Compound, System, Theory, Remark, Result
"bare tetragonal SrTiO3(001), TiO2-ended", "ordered monolayer of the phosphonic acid C10H6F17O3P (R-PO(OH)2 → RPO3H* + H*, R = 1H,1H,2H,2H-perfluorodecyl, H* on a surface anion), 2.2 molecules per nm², 2 per cell", rev-vdW-DF2, -, number of gauche bonds in the tails 2 per cell; mean number of bonds to the surface 2.5 per molecule; mean bond length from the molecule's O to the surface's Ti 2.01 Å; bond length from the molecule's F to the surface's Ti 2.40 Å
bare (110) surface of RuAl, "ordered monolayer of the thiol C11H24OS (R-SH → RS* + ½ H2, R = 11-hydroxyundecyl), 2-molecule cell, 5.32 molecules/nm²", rev-vdW-DF2, r2SCAN+rVV10's magnetism here may be an artefact, number of gauche bonds in the tails 0 per cell; mean number of bonds to the surface 2 per molecule; mean bond length from the molecule's S to the surface's Ru 2.35 Å
bare w-ZnO(10-10), "ordered monolayer of the alcohol C8H18O (R-OH → RO* + H*, R = octyl, H* on a surface anion), 3-molecule cell, 4.47 molecules/nm²", rev-vdW-DF2, "protons moved, so the layer isn't quite the equation's product", number of gauche bonds in the tails 0 per cell; mean number of bonds to the surface 1 per molecule; mean bond length from the molecule's O to the surface's Zn 1.97 Å
bare rutile TiO2(110), "ordered monolayer of the sulfonic acid C10H5F17O3S (R-SO3H → RSO3* + H*, R = 1H,1H,2H,2H-perfluorodecyl, H* on a surface anion), 2-molecule cell, 3.49 molecules/nm²", rev-vdW-DF2, sensitive to the slab's thickness, number of gauche bonds in the tails 0 per cell; mean number of bonds to the surface 1.5 per molecule; mean bond length from the molecule's O to the surface's Ti 2.05 Å
bare (100) surface of MgO, "ordered monolayer of the amine C18H39N (R-NH2 → RNH2*, R = octadecyl), 2-molecule cell, 4.55 molecules/nm²", rev-vdW-DF2, -, number of gauche bonds in the tails 0 per cell; mean number of bonds to the surface 1 per molecule; mean bond length from the molecule's N to the surface's Mg 2.33 Å
bare rutile SnO2(110), "ordered monolayer of the thiol C12H23F3S (R-SH → RS* + H*, R = 12,12,12-trifluorododecyl, H* on a surface anion), 2.33 molecules per nm², 1 per cell", rev-vdW-DF2, sensitive to the slab's thickness, number of gauche bonds in the tails 0 per cell; mean number of bonds to the surface 1 per molecule; bond length from the molecule's S to the surface's Sn 2.50 Å
bare Pt(111), "ordered monolayer of the sulfonic acid C12H26O3S (R-SO3H → RSO3* + ½ H2, R = dodecyl), 4.28 molecules per nm², 2 per cell", rev-vdW-DF2, includes a rearrangement of the surface, number of gauche bonds in the tails 0 per cell; mean number of bonds to the surface 3 per molecule; mean bond length from the molecule's O to the surface's Pt 2.30 Å
clean Ag(111) single-crystal surface, "ordered monolayer of the alkyne C6H10 (R-C≡CH → RCC* + ½ H2, R = butyl), 2-molecule cell, 3.97 molecules/nm²", rev-vdW-DF2, -, number of gauche bonds in the tails 0 per cell; mean number of bonds to the surface 3 per molecule; mean bond length from the molecule's C to the surface's Ag 2.29 Å